According to a dielectric-dependent hybrid+SOC, the strontium titanate/silver antimonate heterojunction, pseudomorphic on SrTiO3(001) has a hole barrier from the first layer into the second of -0.339 eV, a calculated first layer's gap of 3.447 eV and a calculated second layer's gap of 0.999 eV.
At the r2SCAN with HSE06 band edges level, platinum silicide on top of silicon (100), with segregated Al (remark: this method failed its lab check) shows an electron barrier of 0.83 eV and a hole barrier of 0.29 eV.
At the r2SCAN+rVV10 level, silver (111) on top of olivine-structured beryllium aluminate (101) (remark: this method failed a lab check: a work of adhesion's change between two substrates) shows a work of separation of 0.81 J/m², a work of adhesion (at most twice the metal's surface energy) of 0.81 J/m² and a contact angle of 110 degrees.
At the r2SCAN+rVV10 level, a film of tetragonal TaRu (101) on cubic lead telluride (100) (remark: this method failed a lab check: work of separation) shows a work of separation of 1.85 J/m².
According to r²SCAN, the interface between amorphous hafnium oxide and In2AsP (remark: a learned potential made the glass; this method failed its lab check) has an insulator density of 8.912 g/cm³ and an insulator's optical permittivity of 4.128.
According to r2SCAN+rVV10, Pm-3m SrTiO3(110) on Pnma YScO3(100) has a work of separation of 2.89 J/m², a shortest distance across of 1.97 Å and an interface dipole of 0.33 eV.
At the r2SCAN with HSE06 band edges level, Pd5In3 on top of 4H-SiC (000-1) (remark: this method failed its lab check) shows an electron barrier of 1.18 eV and a hole barrier of 1.96 eV.
According to r2SCAN with HSE06 band edges, Hf3V on amorphous SiO2 (remark: a learned potential made the glass; doubtful) has a hole barrier of 5.682 eV.
At the r²SCAN level, ZrGe2 on InGaAs2(110) shows an interface energy of 0.62 J/m².
At the r2SCAN+rVV10 level, P4mm BaTiO3(110) on Cmm2 V2MoO8(010) shows a shortest distance across of 1.77 Å and an interface dipole of -1.45 eV.
According to r2SCAN+rVV10, tungsten (110) on top of B-terminated aluminium diboride-structured hafnium diboride (0001) has a work of separation of 5.88 J/m², a work of adhesion (at most twice the metal's surface energy) of 5.88 J/m², a contact angle of 60 degrees and a spacing of 1.87 Å.
At the r2SCAN+rVV10 level, a film of orthorhombic dinickel silicide (001) on tetragonal Cu2ZnSiTe4 (001) (remark: this method failed a lab check: work of separation) shows a work of separation of 1.40 J/m².
According to r2SCAN+rVV10, a film of D0a Cu3Al (100) on cubic indium antimonide (110) has a shortest distance across of 2.61 Å and an interface dipole of 0.71 eV.
According to r²SCAN, the interface between amorphous In0.5Y0.5O1.29N0.14 and gallium nitride (remark: a learned potential made the glass) has an insulator density of 5.653 g/cm³ and an insulator's optical permittivity of 4.212.
According to HSE06+SOC, the gallium antimonide/CdS0.0625Se0.9375 heterojunction, pseudomorphic on GaSb(110) (remark: this method failed a lab check: barrier for electrons) has an electron barrier from the first layer into the second of -0.688 eV.
At the r2SCAN+rVV10 level, a film of trigonal silicon nitride (10-10) on rutile-type iridium oxide (100), which rearranged (remark: carriers leaked into the film; an idealized interface; this method failed its lab check) shows an inverse interface capacitance with relaxed ions of 0.2 m²/F and an added equivalent oxide thickness with relaxed ions of 0.1 Å.
According to r2SCAN+rVV10 with HSE06 band edges, tetragonal bismuth oxyselenide (103) with a cubic lead sulfide (110) overlayer has a valence offset (film less substrate) of 0.85 eV.
At the r2SCAN with HSE06 band edges level, Zr5Si3 on top of InAlP2 (001) (remark: this method failed a lab check: a barrier's change between two contacts on one III–V crystal; this method failed a lab check: a barrier's change between two nitrides or other such compounds on Si or Ge) shows an electron barrier of 1.17 eV and a hole barrier of 1.07 eV.
At the r2SCAN+rVV10 level, a film of hexagonal holmium (0001) on half-Heusler ZrCoBi (110) shows a shortest distance across of 2.62 Å and an interface dipole of -0.23 eV.
At the r2SCAN+rVV10 level, R32 Ni3Se2(10-11) on Fm-3m HfN(100) shows a work of separation of 1.99 J/m², a shortest distance across of 1.90 Å and a contact potential of 2.49 eV.
At the r2SCAN+rVV10 level, P21 HfZrO4(10-2) on P-6m2 WN(0001) (remark: this method missed its lab check) shows a static permittivity of the film's bulk crystal along the normal of 20.7 and an electronic permittivity of the film's bulk crystal along the normal of 4.86.
According to r2SCAN+rVV10, palladium (001) on top of orthorhombic perovskite-structured lanthanum scandate (100) (remark: this method failed a lab check: a work of adhesion's change between two substrates) has a work of separation of 1.55 J/m², a work of adhesion (at most twice the metal's surface energy) of 1.55 J/m² and a contact angle of 105 degrees.
According to a dielectric-dependent hybrid+SOC, the BaZr0.25Hf0.75O3/lead zirconate heterojunction, pseudomorphic on PbZrO3(001) (remark: this method failed a lab check: barrier for electrons) has an electron barrier from the first layer into the second of -1.051 eV.
At the r2SCAN+rVV10 level, a film of rhombohedral yttrium oxyfluoride (0001) on monoclinic gadolinium niobate (22-1) shows a work of separation of 1.88 J/m², a shortest distance across of 2.27 Å and an interface dipole of -0.44 eV.
According to r²SCAN, tantalum on top of gallium antimonide (110) has an interface energy of 0.88 J/m².
According to r²SCAN, CuSe2 on InGaP2(001) has an interface energy of -0.38 J/m².
At the a dielectric-dependent hybrid+SOC level, the β-Al0.25In0.5Ga1.25O3/β-Al0.25In0.25Ga1.5O3 heterojunction, pseudomorphic on β-Al0.25In0.5Ga1.25O3(010) shows an electron barrier from the first layer into the second of 0.186 eV, a calculated first layer's gap of 4.544 eV and a calculated second layer's gap of 4.806 eV.
According to a dielectric-dependent hybrid+SOC, the barium stannate/Y0.5Bi0.5Sc0.25Lu0.75O3 heterojunction, pseudomorphic on BaSnO3(001) has a hole barrier from the first layer into the second of -1.470 eV, a calculated first layer's gap of 3.031 eV and a calculated second layer's gap of 4.140 eV.
According to r2SCAN+rVV10, a film of cubic indium antimonide (110) on tetragonal magnesium fluoride (110) has a work of separation of 0.57 J/m², a shortest distance across of 2.40 Å and an interface dipole of -0.40 eV.
At the r2SCAN+rVV10 with HSE06 band edges level, the CsCl-type ErMg (110)/monoclinic strontium dialuminate (001) interface (remark: this method failed a lab check: a barrier's change between two metals on one substrate; 4f levels left out) shows an electron barrier of 1.05 eV and a hole barrier of 4.54 eV.
According to r2SCAN with HSE06 band edges, titanium on top of gallium phosphide (110) (remark: this method failed a lab check: a barrier's change between two contacts on one III–V crystal; this method failed a lab check: a barrier's change between two nitrides or other such compounds on Si or Ge) has an electron barrier of 1.24 eV and a hole barrier of 0.99 eV. As measured, Ti on GaP has a Schottky barrier for electrons of 1.12 eV (300 K, n-type, highest reported value) and a Schottky barrier for holes of 1.03 eV ((110) face, laterally homogeneous, image-force corrected, I/V).
At the r²SCAN level, In in place of Si at the interface of C49-TiSi2(131) on Si(111) (1.3×10¹⁴ per cm²) (remark: a nearly equal site gives another shift; an idealized interface; this method failed its lab check) shows an energy relative to the main interface site (in place of Si, in the interior of Si) of 1.19 eV, an energy relative to the main interface site (in place of Si, in the sixth atomic layer of Si) of 1.13 eV, an energy relative to the main interface site (in place of Si, in the third atomic layer of Si) of 0.44 eV, an energy relative to the main interface site (in place of Si, in the second atomic layer of Si) of 0.00 eV, an energy relative to the main interface site (in place of Si, in the first atomic layer of Si) of 0.36 eV and an energy relative to the main interface site (in place of Si, in the first atomic layer of C49-TiSi2) of 0.03 eV.